Simulation summary

| Formula | System | Functional | Remark | Result |
|---|---|---|---|---|
| clean Al(111) | ordered monolayer of the phosphonic acid C12H27O3P (R-PO(OH)2 → RPO3* + H2, R = dodecyl) | r2SCAN+rVV10 on rev-vdW-DF2 geometries | not checked against measurements; a thicker slab binds a little more weakly; a small difference, which magnifies errors | reaction energy per added molecule (on going from 3.63 to 4.15 per nm², negative if favourable) -4.6 eV |
| reactant complex of the gas-phase ligand exchange MoOCl3 + Al(N(CH3)2)3 → MoO(N(CH3)2)Cl2 + Al(N(CH3)2)2Cl | in the doublet electronic state | ωB97X-D3(BJ) | - | Al-Cl distance (bond that the reaction forms) 3.99 Å; Al-Cl Mayer bond order (bond that the reaction forms) 0.00 |